According to PBEsol, ZrCuSi2 in P4/nmm has a lattice constant a of 3.669 Å and a lattice constant c of 8.968 Å. According to HSE06, a neutral Te-on-Bi antisite in a sheet of SrBiTe2F (20-atom cell) (remark: doubtful) has a net spin moment of the cell of 0.000 μB and a largest spin moment on one atom of 0.000 μB. According to SevenNet-l3i5 (machine-learned potential), the neutral tin vacancy in SnSi$_3$C$_4$ in P-43m (relative to the pure elements, supercell of 64 atoms) has a formation energy of 4.68 eV. At the PBE level, the (010) surface of BaPb in Cmcm (12.9 Å film) shows a density of states within about 0.2 eV of the Fermi level of 0.370 states/eV per atom.